Compound	Symmetry	System	Theory	Bond distance r_Hf–O (bond stretched most by the load, compressive strain 0%) [angstrom]	Bond distance r_Hf–O (bond stretched most by the load, compressive strain 0.8%) [angstrom]	Bond distance r_Hf–O (bond stretched most by the load, compressive strain 2%) [angstrom]	Bond distance r_Hf–O (bond stretched most by the load, compressive strain 4%) [angstrom]	Bond distance r_Hf–O (bond stretched most by the load, compressive strain 6%) [angstrom]	Bond distance r_Hf–O (bond stretched most by the load, compressive strain 8%) [angstrom]
hafnium oxide (HfO₂)	P2₁/c	baddeleyite structure, axes a < b < c, β = 100°, in compression along [010], other stresses relaxed	DFT (r2SCAN)	2.239	2.246	2.256	2.270	2.280	2.296